WC gives Ta3Mo2Co (space group P4/mmm) an average DOS within approximately ±0.2 eV of the Fermi level of 0.845 states/eV per atom.
PET-OMAD-S (machine-learned potential) gives Au2Pd2SnSb (space group R3m) a frequency of the lowest Γ-point optical mode (negative values denote imaginary frequencies) of 58.88 cm⁻¹.
HSE06+D3(BJ) gives 1T-VTe2 (biaxial ε∥ = -1.5%, (0001) plane) a frequency of the lowest Γ-point optical mode (negative values denote imaginary frequencies) of 103.4 cm⁻¹.
r2SCAN meta-GGA predicts that RbTl2NbSe4 (space group #121) (at a pressure of 1 GPa) has a mean atomic volume of 31.4 Å^3/atom.
r2SCAN meta-GGA gives YHfPdCu (space group F-43m) a mean atomic volume of 19.2 Å^3/atom.
r2SCAN meta-GGA gives NbCr3 (space group #71) a theoretical density of 7.917 g/cc, a ⟨dNN⟩ of 2.527 angstrom, a cell parameter a of 2.966 angstrom, a b of 4.216 angstrom, a c of 8.349 angstrom and an avg. NN distance at the Nb site (8 neighbors) of 2.594 angstrom.
r²SCAN+SOC gives ZrPdAuAl (space group #44) a theoretical energy band gap of 0.00 eV.
DFT-LDA gives ordered Sn0.125Ge0.25Si0.625 (space group #25) (biaxial ε∥ = -3.6%, (100) plane) a frequency of the lowest Γ-point optical mode (negative values denote imaginary frequencies) of 64.10 cm⁻¹.
DFT-LDA predicts that RbHg2InSe4 (space group #23) has a mean atomic volume of 29.1 Å^3/atom.
DFT (PBEsol) predicts that zinc blende BeO (biaxial ε∥ = -3%, (001) plane) has a theoretical energy band gap of 6.48 eV. As measured, unstrained BeO (P63mc) has a band gap of 10.5 eV.
HSE06 hybrid DFT gives CsK4CuO2S (space group #123) (with the lattice vectors of RbK4CuO2S) a theoretical energy band gap of 2.76 eV.
DFT-LDA gives NaYOsH6 (space group #216) a CBM effective mass of 0.64 m_0.